DFT results

Compound & Space group & System & Method & Result \\
\hline
hexagonal Ta$_{2}$Cr$_{2}$AlC$_{3}$ (tantalum chromium aluminum carbide) & P6$_{3}$/mmc & +0.5% biaxial strain parallel to (0001) & DFT-PBEsol & lattice parameter along the a axis 3.039 Å; cell parameter along the c axis 22.61 Å; crystallographic density D$_{x}$ 9.710 g/cm3; average nearest-neighbour interatomic distance 2.152 Å; smallest first-neighbour distance of carbon 1.970 Å; distance from carbon to the furthest atom in its first coordination sphere 2.215 Å \\
monoclinic K$_{2}$CdCl$_{4}$ (potassium cadmium chloride) & C2/m & - & DD-RSH-CAM & theoretical E$_{g}$^dir 7.247 eV \\
tetragonal HfPt$_{2}$NiGe$_{2}$ (hafnium platinum nickel germanide) & P$\bar{4}$m2 & - & DFT-PBEsol & crystallographic density D$_{x}$ 13.36 g/cm3; average nearest-neighbour interatomic distance 2.587 Å; lattice parameter along the a axis 3.784 Å; cell parameter along the c axis 6.708 Å; average distance from the Pt site to its 9 nearest neighbors 2.680 Å \\
tetragonal La$_{5}$AgS$_{8}$ (lanthanum silver sulfide) & I$\bar{4}$ & +0.8% biaxial strain parallel to (100) & MACE-MPA-0 (machine-learned potential) & volume 24 Å3/atom \\